Computed values

With DFT-PBE, we obtain for V2TiWO8 in Pm (sheared by +3.6% between the [010] and [001] axes) a mean nearest-neighbour distance of 1.918 Å, a shortest W nearest-neighbour distance of 1.893 Å and a longest center-to-vertex distance in the W coordination polyhedron of 2.021 Å. With DFT-r2SCAN, we obtain for Cr2WTaP4 in Amm2 (sheared by +6.75% between the [100] and [010] axes) a mean nearest-neighbour distance of 2.331 Å, a shortest P nearest-neighbour distance of 2.296 Å and a longest center-to-vertex distance in the P coordination polyhedron of 2.564 Å. With rev-vdW-DF2, we obtain for GePSe3 in C2/m (on the lattice of SnPSe3) a mean nearest-neighbour distance of 2.375 Å and an average distance from the Ge site to its 6 nearest neighbors of 2.949 Å. With DFT-PBEsol, we obtain for TaAs in I4_1md ((001) in-plane biaxial strain of +1.6%, no out-of-plane cell relaxation) a mean nearest-neighbour distance of 2.620 Å, a shortest As nearest-neighbour distance of 2.620 Å and a longest center-to-vertex distance in the As coordination polyhedron of 2.640 Å. Calculations on Ti3NbSi2Ge2 in Pmmm (uniaxial ε_[001] = +2%, ε_⊥ = 0) with DFT-r2SCAN yield a mean nearest-neighbour distance of 2.628 Å, a shortest Ti nearest-neighbour distance of 2.613 Å and a longest center-to-vertex distance in the Ti coordination polyhedron of 3.000 Å. With DFT-PBEsol, we obtain for Al3Cu3Co in Imm2 ((100) in-plane biaxial strain of +2.25%, no out-of-plane cell relaxation) a mean nearest-neighbour distance of 2.513 Å, a shortest Co nearest-neighbour distance of 2.437 Å and a longest center-to-vertex distance in the Co coordination polyhedron of 2.778 Å. With DFT-PBEsol, we obtain for PtCu3 in C2/m (+2.25% shear strain between [100] and [010]) a mean nearest-neighbour distance of 2.527 Å, a shortest Pt nearest-neighbour distance of 2.571 Å and a longest center-to-vertex distance in the Pt coordination polyhedron of 2.719 Å. With DFT-PBE, we obtain for Al4CdMgO8 in F-43m ((001) in-plane biaxial strain of +3%, no out-of-plane cell relaxation) a mean nearest-neighbour distance of 1.979 Å, a shortest Cd nearest-neighbour distance of 2.142 Å and a longest center-to-vertex distance in the Cd coordination polyhedron of 2.142 Å.